When Zr3GeO8 in I-42m is calculated with G0W0 with the Bethe-Salpeter equation (from r²SCAN), the lowest G₀W₀-BSE excitation energy at Q = 0 is 5.69 eV and the theoretical E_b of the optical-gap exciton is 0.69 eV.
When Mg2Ti4O9 in P-3 is calculated with r²SCAN, the mean atomic volume is 10.3 A^3/atom.
We ran r²SCAN on C_i in YZrN2 in R-3m and found that its change in total magnetic moment of the cell on adding one C atom is 0.00 Bohr magnetons.
We ran r²SCAN on the (11-22) surface plane of Gd2PdAl3 in P63/mmc and found that its surface energy σ is 1.31 J/m^2.
We ran r²SCAN, Reuss's bound at 300 K on Ti2TaC3 in Immm and found that its r2SCAN Reuss-averaged bulk modulus at room temperature is 278.9 GPa.
We ran r²SCAN on Ti4TcMn in Pmmn and found that its largest atomic magnetic moment is 3.38 Bohr magnetons, its net magnetization is 0.00 T, its unsigned degree of spin polarisation at E_F is 0.00 % and its energy of the lowest non-ferromagnetic order relative to the ferromagnetic state is -4 meV per magnetic atom.
We ran r²SCAN on LiNpO4 in P21/c and found that its G is 26 GPa and its Young's modulus (Y) is 68 GPa.
We ran vdW-DF-cx on the (041) surface plane of TaTe5 in Cmcm and found that its work function φ is 4.41 eV.